First-principles data

formula	symmetry	functional	calculated VBM–CBM gap [eV]
VCrMnGe	F4̄3m, cubic	DFT-HSE06	0.00
Bi₂CdO₂Se₂	P4₂/nmc, tetragonal	DFT-HSE06	1.75
Ba₂CdSe₃	Pnma, orthorhombic	DFT-HSE06	2.59
Li₇NbO₆	R3, rhombohedral	DFT-HSE06	5.36
Rb2K2ZnSb2	R-3m	DFT-HSE06	1.52
K2SnS6O21	P-3	DFT-r2SCAN	4.56
Ba₂GaSbAs	P2₁/m, monoclinic	DFT-HSE06	0.00
Fr2ThBr6	Fm-3m	DFT-HSE06	5.30
BaAuS₆	P1̄, triclinic	DFT-HSE06	0.58
Na₃Fe₂(PO₄)₃	C2/c, monoclinic	DFT-HSE06	3.93
CuFe₂O₂(PO₄)₂	P2₁/c, monoclinic	DFT-HSE06	0.00
C₆H₇Br₂NO	P2₁/c, monoclinic	DFT-HSE06	5.13
NaSnSbTe₃	P3m1, trigonal	DFT-HSE06	0.75
K₂CaAs₂O₇	P2₁/c, monoclinic	DFT-HSE06	5.76
Cs₂PaNp₃O₁₂	P1̄, triclinic	DFT-HSE06	3.11
NaBaAs2	Pnma	DFT-HSE06	0.00